Calculated properties

Q: What does DFT (PBEsol) give for copper(II) chromate (space group No. 63)?
A: The reflectance at 589 nm is 32.29 %, the refractive index at 589 nm is 3.015, the extinction coefficient at 589 nm is 1.300, the refractive index at 193 nm is 1.083 and the extinction coefficient at 193 nm is 1.383.

Task: estimate the DFT (PBEsol) result for Al<sub>8</sub>Pt<sub>3</sub>Ru<sub>5</sub> (space group No. 221) (remark: doubtful).
Answer: reflectance at 589 nm 48.46 %, refractive index at 589 nm 2.766 and extinction coefficient at 589 nm 2.699

Task: estimate the DFT (PBEsol) result for GaPbV<sub>4</sub> (space group No. 123).
Answer: reflectance at 589 nm 53.72 %, refractive index at 589 nm 4.302, refractive index at 193 nm 1.432 and extinction coefficient at 193 nm 2.576

Task: estimate the DFT (PBEsol) result for body-centered cubic silver.
Answer: reflectance at 589 nm 93.54 % and refractive index at 589 nm 0.124
Experiment gives Ag (Fm-3m) a refractive index of 0.06 (at 600 nm).

Q: What does revTPSS give for C at the N position (next to 3 Nb and 3 Ta) in N<sub>3</sub>NbTaV (space group No. 156) (x_C = 16.7%)?
A: The reflectance at 589 nm is 47.84 %, the refractive index at 589 nm is 4.490, the extinction coefficient at 589 nm is 2.071, the refractive index at 193 nm is 2.387 and the extinction coefficient at 193 nm is 2.496.

Q: What does r2SCAN meta-GGA give for Al<sub>6</sub>Cu (space group No. 148)?
A: The reflectance at 589 nm is 79.52 %, the refractive index at 589 nm is 2.379, the extinction coefficient at 589 nm is 5.919, the refractive index at 193 nm is 0.340 and the extinction coefficient at 193 nm is 2.319.

Task: estimate the r2SCAN meta-GGA result for Ga<sub>4</sub>Mn<sub>7</sub>NiV<sub>4</sub> (space group No. 215) (remark: doubtful).
Answer: reflectance at 589 nm 49.45 %, refractive index at 589 nm 3.291, extinction coefficient at 589 nm 2.762, refractive index at 193 nm 1.481 and extinction coefficient at 193 nm 2.009

Task: estimate the DFT (PBEsol) result for Au<sub>6</sub>In (space group No. 148).
Answer: reflectance at 589 nm 62.22 %, refractive index at 589 nm 1.194, extinction coefficient at 589 nm 2.797, refractive index at 193 nm 1.754 and extinction coefficient at 193 nm 1.738

Task: estimate the r2SCAN meta-GGA result for AgY<sub>3</sub>Zn<sub>2</sub> (space group No. 123).
Answer: reflectance at 589 nm 55.15 %, refractive index at 589 nm 2.550, extinction coefficient at 589 nm 3.185, refractive index at 193 nm 1.560 and extinction coefficient at 193 nm 1.922

Task: estimate the MS-B86bl result for As<sub>2</sub>Hf<sub>3</sub>Sc (space group No. 115).
Answer: reflectance at 589 nm 49.39 %, refractive index at 589 nm 3.323, extinction coefficient at 589 nm 2.752, refractive index at 193 nm 1.899 and extinction coefficient at 193 nm 2.421

Q: What does N12-SX give for AlIn<sub>3</sub>N<sub>4</sub>O<sub>4</sub>Zn<sub>4</sub> (space group No. 1)?
A: The reflectance at 589 nm is 17.33 %, the refractive index at 589 nm is 2.426, the extinction coefficient at 589 nm is 0.028, the refractive index at 193 nm is 2.289 and the extinction coefficient at 193 nm is 0.768.

Task: estimate the OFR2 result for thiospinel FeRh<sub>2</sub>S<sub>4</sub>.
Answer: reflectance at 589 nm 52.59 %, refractive index at 589 nm 3.080, extinction coefficient at 589 nm 3.056, refractive index at 193 nm 1.640 and extinction coefficient at 193 nm 1.752

Q: What does DFT (PBEsol) give for AlIn<sub>2</sub>PSb<sub>2</sub> (space group No. 6)?
A: The reflectance at 589 nm is 41.97 %, the refractive index at 589 nm is 4.265, the extinction coefficient at 589 nm is 1.296, the refractive index at 193 nm is 0.812 and the extinction coefficient at 193 nm is 2.176.

Q: What does PBE0 give for GeN<sub>4</sub>SnZn<sub>2</sub> (space group No. 31)?
A: The reflectance at 589 nm is 16.13 %, the refractive index at 589 nm is 2.342, the extinction coefficient at 589 nm is 0.000, the refractive index at 193 nm is 2.625 and the extinction coefficient at 193 nm is 0.599.

Q: What does TPSS give for S at the C position in 2H-silicon carbide (space group No. 186) (1 in every 18 substituted)?
A: The reflectance at 589 nm is 11.27 %, the refractive index at 589 nm is 2.001, the extinction coefficient at 589 nm is 0.119 and the extinction coefficient at 193 nm is 2.353.

Task: estimate the MS-B86bl result for Pd<sub>4</sub>W (space group No. 87).
Answer: reflectance at 589 nm 66.50 %, refractive index at 589 nm 5.186, extinction coefficient at 589 nm 4.864, refractive index at 193 nm 0.918 and extinction coefficient at 193 nm 2.029